With r2SCAN meta-GGA, we obtain for an O atom (bonded to 1 In and 2 Ga; 2.60 Å from the defect) at interstitial H (charge +1; as a hydroxyl; nearest metals Ga at 2.4 Å, Zn at 2.5 Å, Ga at 3.2 Å, In at 3.3 Å and In at 3.6 Å) in amorphous multicomponent oxide with In, Ga and Zn cations in a mole ratio of 1:1:2 (remark: such values missed their lab check; a learned potential made the glass) a C_Q (e²qQ/h) of ¹⁷O of 4.97 MHz and an asymmetry η$_{Q}$ of the quadrupole coupling tensor of 0.55.
With HSE06 on r2SCAN geometries, we obtain for an O atom (bonded to 2 Ga and 1 Zn; 3.78 Å from the defect) at an O vacancy (charge 0; the missing O was bonded to 1 In, 1 Ga and 1 Zn; nearest metals Ga at 1.5 Å, In at 1.9 Å, Zn at 2.2 Å, Ga at 3.3 Å and Ga at 3.4 Å) in a-InGaZnO$_{4}$ at a low density of 4.75 g/cm³ (remark: such values missed their lab check; a learned potential made the glass) a C_Q (e²qQ/h) of ¹⁷O of 4.46 MHz.
Calculations on an O atom (bonded to 4 In; 3.64 Å from the defect) at interstitial H (charge +1; as a hydroxyl; nearest metals In at 2.4 Å, In at 2.6 Å, In at 2.8 Å, In at 2.9 Å and In at 3.4 Å) in amorphous multicomponent oxide with In, Ga and Zn cations in a mole ratio of 3:1:2 with r2SCAN meta-GGA (remark: such values missed their lab check; a learned potential made the glass) yield a C_Q (e²qQ/h) of ¹⁷O of -2.44 MHz and an asymmetry η$_{Q}$ of the quadrupole coupling tensor of 0.63.
With HSE06 on r2SCAN geometries, we obtain for an O atom (bonded to 2 In, 1 Ga and 1 Zn; 2.89 Å from the defect) at interstitial H (charge +1; as a hydroxyl; nearest metals In at 2.6 Å, Zn at 2.7 Å, In at 2.7 Å, Ga at 2.7 Å and In at 2.8 Å) in amorphous multicomponent oxide with In, Ga and Zn cations in a mole ratio of 3:1:1 (remark: such values missed their lab check; a learned potential made the glass; the sign means little, as η is near 1) a C_Q (e²qQ/h) of ¹⁷O of 2.51 MHz.
With HSE06 on r2SCAN geometries, we obtain for an O atom (bonded to 1 In, 2 Ga and 1 Zn; 3.24 Å from the defect) at an O vacancy holding one H (charge +1; as H on metal; the missing O was bonded to 3 In; nearest metals In at 2.0 Å, In at 2.2 Å, In at 2.2 Å, Ga at 3.0 Å and Zn at 3.1 Å) in amorphous multicomponent oxide with In, Ga and Zn cations in a mole ratio of 4:2:3 (remark: such values missed their lab check; a learned potential made the glass) a C_Q (e²qQ/h) of ¹⁷O of -1.79 MHz.
With LAK on r2SCAN geometries, we obtain for an O atom (bonded to 2 Ga; 1.75 Å from the defect) at interstitial H (charge -1; as a hydroxyl; nearest metals Zn at 2.5 Å, Ga at 2.5 Å, Ga at 2.6 Å, Ga at 2.8 Å and Ga at 3.2 Å) in amorphous multicomponent oxide with In, Ga and Zn cations in a mole ratio of 2:3:1 (remark: such values missed their lab check; a learned potential made the glass; metals trap two of the electrons, and in HSE06 such forms are almost never as stable as charge +1) a C_Q (e²qQ/h) of ¹⁷O of -5.74 MHz.
With LAK on r2SCAN geometries, we obtain for an O atom (bonded to 3 In and 1 Zn; 2.83 Å from the defect) at an O vacancy holding one H (charge +1; as H on metal; the missing O was bonded to 2 In, 1 Ga and 1 Zn; nearest metals In at 2.0 Å, In at 2.2 Å, Zn at 2.5 Å, Ga at 2.8 Å and Zn at 3.6 Å) in amorphous multicomponent oxide with In, Ga and Zn cations in a mole ratio of 5:1:3 (remark: such values missed their lab check; a learned potential made the glass; the structure isn't a minimum in HSE06) a C_Q (e²qQ/h) of ¹⁷O of 1.85 MHz.
Calculations on an O atom (bonded to 1 In, 1 Ga and 1 Zn; 3.05 Å from the defect) at an O vacancy (charge 0; the missing O was bonded to 1 In and 2 Ga; nearest metals Ga at 1.6 Å, Ga at 1.6 Å, In at 2.1 Å, Zn at 3.2 Å and In at 3.2 Å) in amorphous multicomponent oxide with In, Ga and Zn cations in a mole ratio of 2:1:1 with r2SCAN meta-GGA (remark: such values missed their lab check; a learned potential made the glass) yield a C_Q (e²qQ/h) of ¹⁷O of 5.75 MHz and an asymmetry η$_{Q}$ of the quadrupole coupling tensor of 0.54.